Calculated properties

Calculations on titanium-doped Hf₀.₅Zr₀.₅O₂, monoclinic P21/c polymorph, 6.25% cation-site doping (Hf₁₅Zr₁₅Ti₂O₆₄ SQS supercell, one configuration, matched to the polar phase's (111) plane at +3% biaxial strain, own lowest-energy orientation) with r2SCAN (remark: not checked against measurements) yield a min(a_pc, b_pc, c_pc) of 4.976 Å, an intermediate-length cell edge in the pseudocubic setting of 5.158 Å and a length of the longest pseudocubic cell edge of 5.328 Å.

Calculations on CH₃C(O)CC(CH)O(ads) → CH₂C(O)CC(CH)O(ads) + H(ads) on the Ir(211) surface with harmonic transition-state theory on optB88-vdW//rev-vdW-DF2 (remark: the same calculation in rev-vdW-DF2 missed its lab check on barriers) yield a lg(k_fwd/s⁻¹) at 200 °C of 5.1, a lg(k_fwd/s⁻¹) at 300 °C of 6.3, a lg(k_fwd/s⁻¹) at 400 °C of 7.2 and a log10 of the reverse reaction rate per site in s⁻¹ at unit coverages and 300 °C of 2.4.

Calculations on NO* + * → N* + O* on Mo(111), with * a surface site with harmonic transition-state theory on optB88-vdW//rev-vdW-DF2 (remark: the same calculation in rev-vdW-DF2 missed its lab check on barriers) yield a lg(k_fwd/s⁻¹) at 200 °C of 12.2, a lg(k_fwd/s⁻¹) at 300 °C of 12.4, a lg(k_fwd/s⁻¹) at 400 °C of 12.5 and a log10 of the reverse reaction rate per site in s⁻¹ at unit coverages and 300 °C of -11.9.

With RPBE//rev-vdW-DF2, we obtain for the reaction Al(C2H5)2(Cp)* → Al(C2H5)(Cp)* + C2H5* on Al-terminated Al3Ti(110) (remark: the barrier may be far too high, as the path may not begin at the reactant's lowest pose; the saddle is mainly another motion than the bond's breaking; the reactant is unbound in this method, so this means little) a transition-state energy relative to the adsorbed reactant of 0.38 eV.

With HISS, we obtain for the Ge interstitial in elemental silicon (M_tot = 1 μ_B at q = +1, M_tot = 0 μ_B at q = 0, metastable state at q = +1) (remark: one charge is never the lowest (negative U); such barriers missed their lab check, and real ones can be far lower) a non-radiative electron-capture barrier by Marcus theory, starting from charge state +1 of 0.30 eV and a Marcus barrier for hole capture in charge state 0 of 0.04 eV.

Calculations on the reaction O-Hf(NEtMe)3* + O3 → O-Hf(NEtMe)2(NMeCHMe-OOOH)* (oxidant's insertion; following O-H* + Hf(NEtMe)4 → O-Hf(NEtMe)3* + HNEtMe; the grafted Hf is bonded to one O and one OH of the surface) on α-cristobalite SiO₂(101) with 4.9 single Si-OH groups per nm² (1.63 nm² surface cell) with RPBE//r2SCAN+rVV10 (remark: not checked against measurements; a higher saddle may lie on the way; a spin crossing wasn't calculated; an electron probably moves on adsorption; its electronic state is in doubt; one determinant describes ozone poorly; the surface has already gained unpaired spins) yield a barrier height referenced to the adsorbed state of 0.05 eV and an overall kinetic barrier (largest cumulative energy climb between any state and a later one) of 0.28 eV.

With scalar-relativistic LDA, we obtain for an isolated neutral O–Ar atom pair (lowest state identified, atoms colliding head-on, vs. initial relative kinetic energy) (remark: not checked against measurements) a r_min at 1 eV of 1.448 Å, a r_min at 3 eV of 1.299 Å, a r_min at 10 eV of 1.120 Å, a r_min at 30 eV of 0.944 Å, a r_min at 100 eV of 0.743 Å and a r_min at 300 eV of 0.552 Å.

Calculations on the yttrium copper silicide YCu₂Si₂ in I4/mmm, #139 with RPBE + Boltzmann transport (remark: the same calculation in r2SCAN missed its lab check) yield a ρ_ph along the a axis at 295 K of 10.7 μΩ-cm, an electron-phonon resistivity at 295 K along [001] of 10.6 μΩ-cm and a ρ_ph,avg at 295 K (average over directions) of 10.7 μΩ-cm.

Calculations on H_i at the 90° Ga-core Shockley partial in gallium monoarsenide in F4̄3m, #216 (Burgers vector 1/6⟨112⟩, line along ⟨110⟩, glide plane (111), core structure: glide set, with the double-period reconstruction, one defect per 16.0 Å of line) with r2SCAN (remark: this method missed its lab check in Si; includes the potential of a charged line, which depends on the cell) yield an E_b to the dislocation (q = +1, E_b > 0 attractive) of 1.54 eV.

Calculations on an O atom (bonded to 1 In, 1 Ga and 2 Zn; 3.00 Å from the defect) at interstitial H (charge +1; as a hydroxyl; nearest metals Zn at 2.3 Å, Ga at 2.5 Å, Zn at 2.6 Å, Ga at 2.7 Å and Zn at 3.4 Å) in amorphous InGaZnO4 with HSE06 on r2SCAN geometries (remark: such values missed their lab check; a learned potential made the glass) yield a NQCC C_Q for ¹⁷O of 3.43 MHz.

With r2SCAN, we obtain for S substituting for Al at the Σ5 (210)[001] symmetric tilt grain boundary in L12 Al3Sc (0.89 solute atoms per nm²) a min. S-Al interatomic distance, d_min of 2.26 Å, a min. S-Sc interatomic distance, d_min of 2.69 Å and a Δδ_n (normal expansion, relative to clean GB) of -0.01 Å.

With r2SCAN, we obtain for a Ga atom (bonded to 5 O; 2.60 Å from the defect) at interstitial H (charge +1; as a hydroxyl; nearest metals Ga at 2.4 Å, Ga at 2.5 Å, Ga at 2.6 Å, Ga at 2.6 Å and In at 2.7 Å) in amorphous oxide with a metal composition of In:Ga:Zn = 1:4:1 (remark: not checked against measurements; a learned potential made the glass; without the cell's charged background, about 0.2 eV higher per unit of positive charge; with the core hole its sign may differ) an initial-state gallium 1s core-electron binding energy minus its mean value in the film without defects of 0.46 eV and an initial-state chemical shift of the Ga 1s XPS binding energy from the same atom's defect-free value of 0.29 eV.